DFT results

compound	symmetry	case	functional	calculated bandgap [eV]
Nb2CuCS2	P3m1	-1.5% biaxial strain in the (11-20) plane	HSE06	0.00